r2SCAN+rVV10 gives Ca/Ta co-doped tetragonal ZrO2 (P42/nmc) with 6.25% Ca and 12.5% Ta on the cation sites (stress-free, one quasi-random Zr26Ta4Ca2O64 cell) (remark: the cell is held, and may deform if free) a Z*(Ta), mean of 6.34 e, a Z*(Zr), mean of 5.45 e, a Z*(Ca), mean of 2.55 e and a Z*(O), mean of -2.69 e.